Simulation summary

PbCd3TeSSe2 (Cm, No. 8); PBEsol+SOC (remark: doubtful: it includes the strain energy of another functional's geometry); formation enthalpy -0.42 eV/atom
BiSbSe3 (Pmn2_1, No. 31); optB88-vdW; formation enthalpy -0.32 eV/atom
Ru4As6BiP (Cm); LAK (remark: doubtful: it includes the strain energy of another functional's geometry); formation enthalpy -0.28 eV/atom
Mo3Sn (P4/mmm); HSE06 hybrid DFT; formation enthalpy 0.31 eV/atom
WMoRuPt (Ama2); r2SCAN meta-GGA; formation enthalpy -0.01 eV/atom
Mg2Zn3STe4 (R3m, No. 160); PBEsol+D3; formation enthalpy -0.56 eV/atom
In2Al2N3P (P3m1); DFT-LDA; formation enthalpy -0.63 eV/atom
Sc4In3N7 (R-3m); r²SCAN+rVV10 (remark: doubtful: it includes the strain energy of another functional's geometry); formation enthalpy -1.29 eV/atom
Cu8Ge (I4/mmm); r²SCAN-L (remark: doubtful: it includes the strain energy of another functional's geometry); formation enthalpy 0.02 eV/atom
AuInSn (Ima2, No. 46); r2SCAN meta-GGA; formation enthalpy -0.07 eV/atom
Sr2IrRhN2 (Pmmm); r²SCAN+SOC; formation enthalpy -0.68 eV/atom
InGaAlN3 (Cmc2_1, No. 36); vdW-DF3-opt2 (remark: doubtful: it includes the strain energy of another functional's geometry); formation enthalpy -0.70 eV/atom
ZnSbP (I2_12_12_1, No. 24); r²SCAN+SOC; formation enthalpy -0.07 eV/atom
Zr2HfN (Immm, No. 71); PET-MAD-S 1.6 (machine-learned potential); formation enthalpy -1.00 eV/atom
TiNb3B4 (Pmm2); r²SCAN+SOC; formation enthalpy -0.88 eV/atom
CuGa3P2Se2 (P-4m2); WC; formation enthalpy -0.39 eV/atom